Simulation summary

crystal & case & functional & remark & result \\
\hline
non-crystalline Ta$_2$O$_5$ with 4.7 surface OH groups per square nanometer & reaction Hf(OiPr)4 → Hf(OiPr)3* + OiPr* (Hf(OiPr)4 = tetraisopropoxohafnium), 1.27 nm² supercell & r2SCAN+rVV10 & this method missed its lab check on barriers; crowded by its periodic images; one patch of a glass that a learned potential made; the saddle may be that of another motion; the slab has a lower form & ΔE‡ relative to the separated reactants -1.93 eV \\
P in place of one Si atom 3.1 Å below the Si-terminated C54-TiSi2(111) surface & axes a < b < c & r2SCAN+rVV10 on rescaled rev-vdW-DF2 geometries & the same calculation in rev-vdW-DF2 missed its lab check on pure metals; the clean surface is partly reconstructed & substitution energy E$_{sub}$ with PH$_3$ gas minus 3/2 H$_2$ as the P reservoir and solid Si as the Si reservoir -0.44 eV; segregation energy relative to the equivalent site 4.4 Å below the surface (negative if this site is favored) 0.05 eV \\
a-Si$_3$N$_4$ with an areal density of 4.3 per nm² for NH$_2$ and 4.3 per nm² for NH & reaction N-[C2H6ClSi]* + Ru(EtCp)2 → N-Ru(EtCp)* + [C2H6ClSi]EtCp (Ru(EtCp)2 = bis(ethylcyclopentadienyl)ruthenium) at a full inhibitor layer of dichlorodimethylsilane (bound by SiMe2Cl2 + H* → SiC2H6Cl* + HCl; 2.6 per nm²), less one molecule per cell,, 1.16 nm² supercell, gas pressure 10 Pa & transition-state theory on optB88-vdW//r2SCAN+rVV10 & not checked against measurements; from a constrained structure, not a true saddle; its edge-sharing tetrahedra may be unusually reactive; one patch of a glass that a learned potential made; the slab has a lower form; with estimated vibrations & log10(k/s⁻¹) from the adsorbed state at 250 °C -43.5 \\
non-crystalline Al$_2$O$_3$ with 7.2 surface OH groups per square nanometer & bis(ethylbenzene)molybdenum adsorbed on a full inhibitor layer of acetic acid (bound by AcOH + OH* → C2H3O2* + H2O; 5.4 per nm²), less one molecule per cell,, 1.11 nm² supercell, gas pressure 10 Pa & transition-state theory on HSE06-D3(BJ)//r2SCAN+rVV10 & not checked against measurements; one patch of a glass that a learned potential made; the reference layer relaxed to a lower form; the slab has a lower form; with estimated vibrations & log10 of the equilibrium fractional coverage of the molecular (non-dissociated) precursor state at 250 °C, ignoring its reactions -8.5 \\